Simulation summary

## Au2CuSbSe4 [I-42m], at 1 GPa
GGA-PBEsol results
atomic volume: 24.5 Å^3/atom

## rhombohedral MgHfO3 (magnesium hafnate) [R-3], on the lattice of CdHfO3
r2SCAN+D3(BJ) results
ε(0): 23.7

## trigonal ordered Ti1.5Hf0.5AlC [P3m1]
OFR2 results
enthalpy of formation: -0.78 eV atom⁻¹

## orthorhombic yttrium aluminum silicide Y2AlSi3 [Imm2]
HISS results
DOS near E_F (about ±0.2 eV): 0.349 states/eV per atom

## rhombohedral ordered Cd0.4Zn0.6S0.6Se0.4 [R3m]
PET-MAD-S 1.6 (machine-learned potential) results
atomic volume: 23.0 Å^3/atom

## cubic intermetallic Co7Al [Fm-3m], +1.5% uniaxial strain along [001]
OFR2 results
magnetic moment per atom: 1.31 μB per atom

## rhombohedral copper nickel tin antimonide Cu2Ni4Sn3Sb3 [R32]
TPSS results
remark: doubtful: it includes the strain energy of another functional's geometry
formation energy referenced to the P-6m2 phases of Ni2SnSb and Cu2SnSb: 0.938 meV/atom

## tetragonal calcium molybdenum oxide CaMo2O4 [I4_1/amd], +1.2% uniaxial strain along [100]
HSE results
lowest ω_opt(Γ) (< 0 if imaginary): -119.0 1/cm

## beta-barium hexafluorozirconate, +3% biaxial strain in the (001) plane
r²SCAN results
remark: without LO-TO splitting
top zone-centre optical mode: 549 1/cm

## monoclinic ordered CdSnAs0.5Sb1.5 [C2]
SevenNet-l3i5 (machine-learned potential) results
remark: without LO-TO splitting
top zone-centre optical mode: 185 1/cm

## In2S2Se [Cc]
r²SCAN results
harmonic mean of the directional hole effective masses: 0.717 mₑ

## WMoGe2Si2 [Cm]
r²SCAN results
atomic volume: 14.2 Å^3/atom

## YCo2Ge2 [Fmmm]
HISS results
DOS near E_F (about ±0.4 eV): 0.213 states/eV per atom

## rhombohedral rubidium sodium bismuth bromide RbNa2BiBr6 [R3]
PBEsol+D3(BJ) results
remark: doubtful: it includes the strain energy of another functional's geometry
enthalpy of formation: -1.50 eV atom⁻¹

## monoclinic intermetallic Ti2Ag3 [C2/m]
GGA-PBEsol results
bulk modulus B: 124 GPa

## trigonal sodium gold cadmium sulfide NaAuCdS2 [P3m1]
PET-OMat-S (machine-learned potential) results
remark: doubtful: the cell is unstable against strain in DFT
single-crystal elastic constant C44: 6.44 GPa
Hill-averaged Poisson ratio: 0.402
longitudinal sound speed in the polycrystalline material: 3.150 km s⁻¹
v_t (polycrystal): 1.278 km s⁻¹
Debye temperature from elastic constants: 151.1 K

## orthorhombic ordered Na2AuP0.5Sb0.5 [Amm2]
HISS results
atomic volume: 24.0 Å^3/atom

## CsRbSr2Bi2 [P4mm]
GGA-PBEsol results
theoretical minimum vertical band gap: 0.734 eV

## tetragonal Ga2Te5 (digallium pentatelluride) [I4/m], +2.25% uniaxial strain along [100]
GGA-PBEsol results
atomic volume: 30.5 Å^3/atom

## Y2PtIn [P4/mmm]
PET-OMAD-S (machine-learned potential) results
shear modulus (VRH average): 25.08 GPa
polycrystalline Young's modulus (Hill): 67.68 GPa
single-crystal elastic constant C11: 111.8 GPa
single-crystal elastic constant C12: 56.77 GPa
single-crystal elastic constant C13: 68.89 GPa
single-crystal elastic constant C33: 75.43 GPa

## GaAl2As2Bi [Cm]
r²SCAN results
atomic volume: 25.6 Å^3/atom

## CoRh [Amm2]
r²SCAN results
magnetic moment per atom: 1.45 μB per atom

## LiCa2SbO [P4/mmm]
MACE-MPA-0 (machine-learned potential) results
atomic volume: 20.2 Å^3/atom

## cubic AlSb (aluminum antimonide) [F-43m], +2.25% shear strain between [110] and [001]
r²SCAN results
theoretical VBM–CBM gap: 1.38 eV
experimental value: unstrained AlSb (zincblende, F-43m): band gap = 1.58 eV (300 K)